First-principles data

ZnHg3S4 in I-42m by r²SCAN0+SOC -> computed lowest direct band-gap energy E_dir 1.855 eV
Ba2Sr2Cd4Si3Ge in I4mm by PBEsol -> formation energy from the elements -0.4 eV per atom
ScRbO2 in P63/mmc by HSE06 -> computed lowest direct band-gap energy E_dir 2.524 eV
TiNbSb in I4/mmm by vdW-DF3-opt2 -> formation energy from the elements -0.4 eV per atom
Sc2Si in P4/nmm by vdW-DF-cx -> computed band gap 0.0 eV
Ba2GaO4 in I4/mmm by PBEsol -> mean atomic volume 15 A^3/atom
MoCo2 in Cmcm by HSE06 -> lowest zone-centre optic mode frequency (negative when imaginary) 120.0 cm^-1
Y3Pd2Zn in P4/mmm by PBEsol -> basal-plane ρλ 10.45 10⁻¹⁶ Ω m², bulk resistivity × MFP, c direction 22.74 10⁻¹⁶ Ω m², Poisson's ratio (Voigt–Reuss–Hill average) 0.321, longitudinal acoustic velocity (polycrystalline average) 4.334 km s⁻¹, aggregate shear-wave velocity VS 2.228 km s⁻¹, Debye characteristic temperature from elastic data 268.9 K